Computed values

With harmonic transition-state theory on rev-vdW-DF2, we obtain for the decomposition of surface-bound N₂H₄ to surface-bound NH₂NH and H on Ru(0001) with 5.9 coadsorbed NH per nm² (lateral cell area: 1.02 nm²) (remark: this method missed its lab check on clean surfaces' barriers; any barrier to entering the layer is left out) a log10 of the reaction probability per collision from the gas (300 °C, if the layer doesn't block it) of 0.0.
Calculations on decomposition of adsorbed Zn(C₂H₅)₂ to adsorbed Zn(C₂H₅) and adsorbed C₂H₅ on Mo(110) with 10.7 preadsorbed F atoms per nm² (lateral cell area: 1.12 nm²) with harmonic transition-state theory on r2SCAN+rVV10//rev-vdW-DF2 (remark: the same calculation in rev-vdW-DF2 missed its lab check on clean surfaces' barriers; the layer has a lower arrangement that the search missed; the layer rearranges into a higher form than its reference, and a lower one may exist; no saddle, as the path falls straight to the products; may be too fast, as any rise to the separated fragments isn't counted) yield a log10 of the reaction probability per collision from the gas (300 °C, if the layer doesn't block it) of 0.0.